Simulation summary

We ran DFT (r2SCAN) on alpha-Zr5Si4 and found that its shear modulus μ is 89 GPa and its modulus of elasticity is 220 GPa.
We ran DFT (r2SCAN) on Hf2OsZn in P4/mmm and found that its shear modulus μ is 95 GPa and its modulus of elasticity is 240 GPa.
When Ca2HfGeO6 in R3 is calculated with DFT (r2SCAN), the shear modulus μ is 67 GPa and the modulus of elasticity is 174 GPa.
We ran DFT (r2SCAN) on YCo2B2 in I4/mmm and found that its shear modulus μ is 114 GPa and its modulus of elasticity is 275 GPa.
We ran DFT (r2SCAN) on NaCuSi3S7 in P3_1 and found that its shear modulus μ is 21 GPa and its modulus of elasticity is 52 GPa.
When Ti2MoB2 in P4/mbm is calculated with DFT (r2SCAN), the shear modulus μ is 163 GPa and the modulus of elasticity is 395 GPa.
We ran DFT (r2SCAN) on Ta3C2 in Fddd and found that its shear modulus μ is 133 GPa and its modulus of elasticity is 343 GPa.
When Sc3ZnO in Pm-3m is calculated with DFT (r2SCAN), the shear modulus μ is 83 GPa and the modulus of elasticity is 199 GPa.
We ran DFT (r2SCAN) on Ni3ZnAl6 in P-3m1 and found that its shear modulus μ is 91 GPa and its modulus of elasticity is 221 GPa.
When Ta2Si in P6_222 is calculated with DFT (r2SCAN), the shear modulus μ is 131 GPa and the modulus of elasticity is 329 GPa.
When Hf3Ta2C4 in P-3m1 is calculated with DFT (r2SCAN), the shear modulus μ is 187 GPa and the modulus of elasticity is 451 GPa.
When La2O2Br in I4/mmm is calculated with r²SCAN+rVV10, the shear modulus μ is 24 GPa and the modulus of elasticity is 64 GPa.